Computed values

At the HSE06 level, neutral phosphorus on the copper site (P_Cu) in YCu₄P₂ (P4₂/mnm, #136) (28-atom supercell, elemental reference states) (remark: doubtful: it includes the strain energy of another functional's geometry) shows a ΔE_f of 1.72 eV. According to MS-PBEl, a neutral Ni interstitial in Y4Ni3Bi8 (P-4m2) (30-atom cell) has a density of states within about 0.4 eV of the Fermi energy of 0.542 states/eV per atom. At the HSE06 level, the (100) surface of MgLaNO (Pca21) (11.4 Å film) shows an E_surf of 0.80 J m-2. According to r2SCAN, the (100) surface of NiSb2O6 (P42/mnm) (4.7 Å film) has a net magnetic moment μ of 0.22 μB/atom. According to PBEsol, Mg₂HgZnTe₄(11-20) (P3m1, #156) (slab thickness = 9.0 Å) has an EA of 3.81 eV. At the MACE-MPA-0 (machine-learned potential) level, Li2CaGe (Fm-3m) shows an average volume per atom of 18.4 Å³ per atom. At the r2SCAN level, ZrMoO₄(110) (I4₁/amd, #141) (slab thickness = 7.0 Å) (remark: doubtful: two programs disagree under PBEsol) shows a highest spin magnetic moment among all atomic sites of 1.340 Bohr magnetons. According to r2SCAN, a neutral vacancy on the strontium sublattice (V_Sr) in SrZn₃Ga (I4mm, #107) (25-atom simulation cell) has an average nearest-neighbor outward relaxation at the defect site of -0.044 Å and a largest atomic shift in the host crystal of 0.359 Å. At the r2SCAN level, the (100) surface of SrCaZnP2 (Cmc21) (8.2 Å film) shows an EA of 2.55 eV. According to PBEsol, RbSeO₄F (P-1, #2) has a CBM effective mass of 2.83 m_0. At the SOGGA11 level, Ca₂In₄O₇N (P1, #1) (middle one of the dopant pairs) (remark: doubtful: it includes the strain energy of another functional's geometry) shows a defect–defect interaction energy (negative if attractive) of -0.010 eV. At the LDA level, LiTiTe₂(10-10) (P-3m1, #164) (slab thickness = 10.1 Å) shows a work function Φ of 4.72 eV. At the r2SCAN level, a neutral Sc vacancy (15-fold site) in Sc3PtC (Imma) (30-atom cell, from the pure elements) shows a ΔE_f of 3.47 eV. According to SOGGA, Ni₃Co₄Al (P4/mmm, #123) has a density of states within about 0.4 eV of the Fermi energy of 1.157 states/eV per atom, a spin polarization ratio near the Fermi energy of -61.18 % and a highest spin magnetic moment among all atomic sites of 1.538 Bohr magnetons. According to r2SCAN-L, CaRuGa₂ (Pnma, #62) (remark: doubtful: it includes the strain energy of another functional's geometry) has an enthalpy of formation of -0.46 eV per atom. According to PBEsol, LaYScAlO₆ (R3, #146) has a harmonic average of the effective mass of holes over crystal directions of 1.796 m_0, a Hill shear modulus of 70.90 GPa, a polycrystalline Young's modulus (Hill) of 184.3 GPa, a stiffness matrix element C11 of 294.0 GPa, a stiffness matrix element C12 of 115.1 GPa and a stiffness matrix element C13 of 84.17 GPa. At the TASK level, gallium replacing carbon (Ga_C) in nickel dicyanamide (NiC₄N₆) (P4₂/mnm, #136) (1-in-16 replacement) shows a net magnetic moment of the simulation cell (spin only) of 7.008 Bohr magnetons and a highest spin magnetic moment among all atomic sites of 1.705 Bohr magnetons. At the HSE06+D3 level, LaBrI2 (Cmcm) shows a theoretical electronic band gap of 3.34 eV. At the r2SCAN level, Rh substituting for Nb in Nb3S4 (P63/m) (1 in 12) shows a density of states within about 0.4 eV of the Fermi energy of 0.409 states/eV per atom. According to LDA, manganese replacing silicon (Mn_Si) in Ir₂Si (Pnma, #62) (1-in-8 replacement) has a density of states within about 0.4 eV of the Fermi energy of 0.561 states/eV per atom, a spin polarization ratio near the Fermi energy of 11.02 %, a net magnetic moment of the simulation cell (spin only) of 2.976 Bohr magnetons and a highest spin magnetic moment among all atomic sites of 2.690 Bohr magnetons. At the r2SCAN level, MgAgBi(110) (F-43m, #216) (slab thickness = 16.4 Å) shows a density of states within about 0.2 eV of the Fermi energy of 0.158 states/eV per atom. At the PBEsol level, SrMgPt₂Si₂ (P-3m1, #164) shows a density of states within about 0.2 eV of the Fermi energy of 0.382 states/eV per atom. At the PBEsol level, hafnium replacing tantalum (Hf_Ta) in TaMn₂Ge (P4/mmm, #123) (1-in-8 replacement) (remark: doubtful: the average over energy may be far from the value at the Fermi level itself, and can even change the other way) shows a spin polarization ratio near the Fermi energy of -51.18 %. At the revTPSS level, PtCoNi₆ (Pmm2, #25) shows a net magnetic moment μ of 0.78 μB/atom.